DFT results

DFT (r2SCAN) predicts that Ta5Nb4Ir [P4/mmm] has a states at the Fermi level per eV per atom of its element (Ta 5d) of 0.91, a states at the Fermi level per eV per atom of its element (Nb 4d) of 1.08 and a states at the Fermi level per eV per atom of its element (Ir 5d) of 0.57.
DFT (r2SCAN) predicts that MoRu3 [Pmm2] has a states at the Fermi level per eV per atom of its element (Mo 4d) of 0.71 and a states at the Fermi level per eV per atom of its element (Ru 4d) of 0.87.
DFT (r2SCAN) gives LaGaAl2 [Ama2] a states at the Fermi level per eV per atom of its element (La 5d) of 0.48, a states at the Fermi level per eV per atom of its element (La 4f) of 0.070, a states at the Fermi level per eV per atom of its element (Ga 4s) of 0.020, a states at the Fermi level per eV per atom of its element (Ga 4p) of 0.21 and a states at the Fermi level per eV per atom of its element (Al 3p) of 0.22.
DFT (r2SCAN) predicts that ScSn [I41/amd] has a states at the Fermi level per eV per atom of its element (Sc 3d) of 0.37, a states at the Fermi level per eV per atom of its element (Sn 5s) of 0.007 and a states at the Fermi level per eV per atom of its element (Sn 5p) of 0.13.